Computed values

rVV10 predicts that beta-KrF2 (P42/mnm) (at 4 GPa) has a V/N of 17.2 Å3/atom. SevenNet-l3i5 (machine-learned potential) predicts that Mn4Pt2CuAg (C222) has a V/N of 14.3 Å3/atom. rMS-RPBEl predicts that Li₂US₃ (C2/m, no. 12) has a magnetic moment of 0.33 μB per atom. r2SCAN meta-GGA predicts that In2MnZnF6 (Fm-3m) has a VRH shear modulus G of 22.83 GPa, an E_Hill of 62.55 GPa, an elastic tensor component C11 of 121.8 GPa, an elastic tensor component C12 of 59.45 GPa, an elastic tensor component C44 of 18.49 GPa and a largest local spin magnetic moment μ_spin of 4.430 Bohr magnetons.